1. MgNSe$_3$ (R$\bar{3}$), sheet, layer count 2: rev-vdW-DF2 electronic density of states near the Fermi level (within about 0.2 eV) 0.193 states/eV per atom
2. C$_3$Hf$_2$Ta (P$\bar{3}$m1): PBEsol electronic density of states near the Fermi level (within about 0.2 eV) 0.231 states/eV per atom, Voigt–Reuss–Hill shear modulus 215.2 GPa, VRH Young's modulus 516.0 GPa, second-order elastic constant C$_{11}$ 563.0 GPa, second-order elastic constant C$_{12}$ 136.3 GPa, second-order elastic constant C$_{13}$ 157.4 GPa
3. C$_3$In$_3$Sc (P$\bar{6}$m2), (11$\bar{2}$0) surface, d$_{slab}$ = 9.5 Å: PBEsol electronic density of states near the Fermi level (within about 0.2 eV) 0.368 states/eV per atom
4. sudburyite (PdSb), (11$\bar{2}$0) surface, d$_{slab}$ = 4.1 Å: optB88-vdW electronic density of states near the Fermi level (within about 0.2 eV) 0.611 states/eV per atom
5. ordered FeS$_{0.5}$Se$_{0.5}$ (P4mm), sheet, layer count 4: rSCAN (remark: doubtful) electronic density of states near the Fermi level (within about 0.2 eV) 0.570 states/eV per atom
6. MoSi2-type PdTi$_2$: revPBE electronic density of states near the Fermi level (within about 0.2 eV) 0.618 states/eV per atom, mean Fermi speed 4.231 10⁵ m/s
7. PdAg3 (P-6m2), (11-20) surface, 5.6 Å film: PBE (remark: doubtful) electronic density of states near the Fermi level (within about 0.2 eV) 0.396 states/eV per atom
8. S$_8$SnZr$_3$ (P$\bar{3}$m1), sheet, 1 ML: WC electronic density of states near the Fermi level (within about 0.2 eV) 0.069 states/eV per atom
9. AgCu$_2$Sn, (100) film, approximately 9 Å thick, indexed in the unit cell of the ordered structure: r2SCAN electronic density of states near the Fermi level (within about 0.2 eV) 0.289 states/eV per atom
10. γ-CuTi-type AgTi, (100) surface, d$_{slab}$ = 5.7 Å: RPBE electronic density of states near the Fermi level (within about 0.2 eV) 1.060 states/eV per atom
11. B27 SiTi, (100) surface, d$_{slab}$ = 6.5 Å: PBE (remark: doubtful) electronic density of states near the Fermi level (within about 0.2 eV) 0.583 states/eV per atom
12. C$_2$TaTi (P4/mmm), (110) surface, d$_{slab}$ = 6.6 Å: optB88-vdW electronic density of states near the Fermi level (within about 0.2 eV) 0.269 states/eV per atom
13. FeNi$_2$Pt (Pmmm): LDA electronic density of states near the Fermi level (within about 0.2 eV) 1.109 states/eV per atom, mean Fermi speed 2.605 10⁵ m/s, degree of spin polarisation around E$_F$ -51.93 %, max. atomic spin moment m$_s$ 2.822 μ_B
14. Ru, (10-10) film, thickness ≈ 9 Å, Pt substituted for the outermost Ru: PBEsol electronic density of states near the Fermi level (within about 0.2 eV) 1.369 states/eV per atom
15. C$_2$SiTa (R3m), (11$\bar{2}$0) surface, d$_{slab}$ = 9.6 Å: PBE electronic density of states near the Fermi level (within about 0.2 eV) 0.246 states/eV per atom
16. CGeSi$_2$ (Pmn2$_1$): r2SCAN electronic density of states near the Fermi level (within about 0.2 eV) 0.111 states/eV per atom